## bare Cu(111) substrate, ordered monolayer of the carboxylic acid C12H22O2 (R-COOH → RCOO* + ½ H2, R = undec-10-enyl), 1-molecule cell, 3.64 molecules/nm²
rev-vdW-DF2 results
remark: this kind of calculation missed its lab check; such tilts were far too large
chain tilt θt away from the perpendicular to the surface: 50 degrees

## bare Ru(0001), ordered monolayer of the sulfonic acid C12H26O3S (R-SO3H → RSO3* + ½ H2, R = dodecyl), 3.97 molecules per nm², 1 per cell
rev-vdW-DF2 results
remark: this kind of calculation missed its lab check; such tilts were far too large
chain tilt θt away from the perpendicular to the surface: 46 degrees

## bare W(110) substrate, ordered monolayer of the thiol C6H5F9S (R-SH → RS* + ½ H2, R = 1H,1H,2H,2H-perfluorohexyl), 1-molecule cell, 3.54 molecules/nm²
rev-vdW-DF2 results
remark: this kind of calculation missed its lab check; such tilts were far too large
chain tilt θt away from the perpendicular to the surface: 38 degrees

## (001) face of bare monoclinic HfO2, ordered monolayer of the phosphonic acid C10H6F17O3P (R-PO(OH)2 → RPO3H* + H*, R = 1H,1H,2H,2H-perfluorodecyl, H* on a surface anion), 1-molecule cell, 3.79 molecules/nm²
rev-vdW-DF2 results
remark: this kind of calculation missed its lab check; such tilts were far too large; includes a rearrangement of the surface
chain tilt θt away from the perpendicular to the surface: 22 degrees

## bare Mo(110) substrate, ordered monolayer of the amine C12H27N (R-NH2 → RNH2*, R = dodecyl), 1-molecule cell, 4.77 molecules/nm²
rev-vdW-DF2 results
remark: this kind of calculation missed its lab check; such tilts were far too large
chain tilt θt away from the perpendicular to the surface: 32 degrees